Simulation summary

VW6Mo [Cmmm] was studied in r2SCAN meta-GGA, where its states at the Fermi level equals 0.40 per eV per atom.
Y₂CoAgC [P4/mmm] was studied in r2SCAN meta-GGA, where its states at the Fermi level equals 0.43 per eV per atom.
Within r2SCAN meta-GGA, La2Rh3CuAs4 [P-4m2] is found to have a states at the Fermi level of 0.42 per eV per atom.
Sc4Sn3 [I-43d] was studied in r2SCAN meta-GGA, where its states at the Fermi level equals 0.18 per eV per atom.
Within r2SCAN meta-GGA, MoCoP [Pnma] is found to have a states at the Fermi level of 0.36 per eV per atom.
Within r2SCAN+U, EuCrAmSnO₆ [F4̄3m] is found to have a states at the Fermi level of 1.00 per eV per atom.
BaAu12Ga6 [R-3m] was studied in r2SCAN meta-GGA, where its states at the Fermi level equals 0.30 per eV per atom.
ZrTi₄N [C2/c] was studied in r2SCAN meta-GGA, where its states at the Fermi level equals 0.60 per eV per atom.